Calculated properties

Pt$_{3}$Cu$_{2}$ (P$\bar{3}$m1), Zn-on-Cu substitution, 1/14 substitution
functional: r²SCAN
energy of substitution: -0.93 eV

PtNiSi (P4/nmm), In-on-Si substitution, 1/8 substitution
functional: HSE
energy of substitution: 1.70 eV

alpha-SnS (Pnma), As substituting for Sn, 1 in 16
functional: r²SCAN
remark: doubtful
energy of substitution: 1.85 eV

nickel monosilicide (Pmmn), Ga-on-Ni substitution, 1/16 substitution
functional: HSE
energy of substitution: 3.32 eV

Mg6SiO8 (Fm-3m), Au substituting for Mg, 1 in 12
functional: HSE
remark: doubtful: it includes the strain energy of another functional's geometry
energy of substitution: 8.68 eV

6R-tantalum disulfide, I-on-S substitution (site 4 of 4), 1/16 substitution
functional: r²SCAN+D3(BJ)+SOC
remark: doubtful: it includes the strain energy of another functional's geometry
energy of substitution: 1.26 eV

TiPdGe (P$\bar{6}$2m), Cd-on-Ge substitution (next to 6 Pd and 3 Ti), 1/9 substitution
functional: HSE
energy of substitution: 2.07 eV

Ni2GeO4 (Fd-3m), Ta substituting for Ge, 1 in 4
functional: GGA-PBEsol
energy of substitution: -2.57 eV

chalcopyrite magnesium silicon phosphide (I$\bar{4}$2d), Ir-on-Mg substitution, 1/10 substitution
functional: HSE
remark: doubtful: it includes the strain energy of another functional's geometry
energy of substitution: 2.00 eV

Cu$_{2}$AlBS$_{4}$ (I$\bar{4}$), Sn-on-Al substitution, 1/4 substitution
functional: r²SCAN+D3(BJ)-ATM
energy of substitution: 3.44 eV

epsilon-titanium monoxide, Pt-on-Ti substitution (6-fold site), 1/18 substitution
functional: optB88-vdW
remark: doubtful: it includes the strain energy of another functional's geometry
energy of substitution: 6.37 eV

In$_{6}$Al$_{2}$P$_{5}$Sb$_{3}$ (Pm), Cd-on-In substitution (site 5 of 6), 1/12 substitution
functional: PET-OMat-S (machine-learned potential)
energy of substitution: 0.26 eV

SnGeO4 (Cmmm), S substituting for O (next to 2 Ge and 1 Sn), 1 in 16
functional: HSE
remark: doubtful: it includes the strain energy of another functional's geometry
energy of substitution: 4.05 eV

scandium monotelluride (P6$_{3}$/mmc), Br-on-Te substitution (site 2 of 2), 1/16 substitution
functional: PET-MAD-S 1.6 (machine-learned potential)
energy of substitution: 0.53 eV

HfZrMoRh (F-43m), Ni substituting for Rh, 1 in 8
functional: MACE-MPA-0 (machine-learned potential)
energy of substitution: 1.10 eV

D03 Fe$_{3}$Ge, Co-on-Fe substitution (next to 4 Fe and 4 Ge), 1/24 substitution
functional: PET-OMat-S (machine-learned potential)
energy of substitution: -0.32 eV

CsCl-type ruthenium monosilicide, Cr-on-Ru substitution, 1/16 substitution
functional: GGA-PBEsol
energy of substitution: 1.00 eV

K2TaNbO6 (Cm), Zr substituting for Nb, 1 in 4
functional: r²SCAN
energy of substitution: 0.50 eV

ScCuIn (P63/mmc), Y substituting for Sc, 1 in 12
functional: PET-MAD-S 1.6 (machine-learned potential)
energy of substitution: -0.07 eV

Zr$_{2}$PtAu$_{3}$ (P4mm), Mo-on-Zr substitution (next to 6 Au and 4 Pt), 1/8 substitution
functional: GGA-PBEsol
energy of substitution: 3.20 eV

cubic Laves phase TaCo$_{2}$, Cr-on-Ta substitution, 1/8 substitution
functional: DFT-LDA
remark: doubtful: it includes the strain energy of another functional's geometry
energy of substitution: 1.30 eV

Zr$_{3}$Ti$_{2}$N$_{5}$ (C2/m), Hf-on-Zr substitution (site 1 of 2), 1/15 substitution
functional: r²SCAN
remark: doubtful: two programs disagree under PBEsol
energy of substitution: -0.02 eV

SrNiGe3 (I4mm), Co substituting for Ni, 1 in 5
functional: r²SCAN
energy of substitution: 0.52 eV

Rb$_{2}$NaMgF$_{6}$ (Fm$\bar{3}$m), Li-on-Mg substitution, 1/4 substitution
functional: WC
energy of substitution: 5.59 eV

Mg$_{6}$LaCu$_{2}$ (P4/mmm), Au-on-Mg substitution (site 2 of 3), 1/24 substitution
functional: GGA-PBEsol
energy of substitution: -1.20 eV

Ga$_{2}$SeS (R3m), Cl-on-Se substitution, 1/7 substitution
functional: rev-vdW-DF2
energy of substitution: 0.77 eV

Sc$_{4}$AgZnGa$_{2}$ (R$\bar{3}$m), Ta-on-Sc substitution (8-fold site), 1/16 substitution
functional: HSE
remark: doubtful: it includes the strain energy of another functional's geometry
energy of substitution: 1.73 eV

strontium yttrium oxide (Fd$\bar{3}$m), Lu-on-Y substitution, 1/8 substitution
functional: r²SCAN+D3(BJ)
energy of substitution: 0.05 eV

tungsten (Im$\bar{3}$m), substitutional Y atom, 1/32 substitution
functional: optB88-vdW
remark: doubtful: it includes the strain energy of another functional's geometry
energy of substitution: 1.88 eV

Mn$_{3}$SnGe$_{2}$ (P6/mmm), Pb-on-Sn substitution, 1/6 substitution
functional: AM05
remark: doubtful: it includes the strain energy of another functional's geometry
energy of substitution: 0.84 eV

Sc$_{7}$Co$_{2}$Se$_{2}$ (Imm2), vanadium-on-Sc substitution (next to 3 Se), 1/21 substitution
functional: N12
remark: doubtful: it includes the strain energy of another functional's geometry
energy of substitution: 1.74 eV

Nb$_{2}$PtSi$_{2}$ (P4/mbm), Co-on-Pt substitution, 1/6 substitution
functional: r²SCAN
energy of substitution: 0.87 eV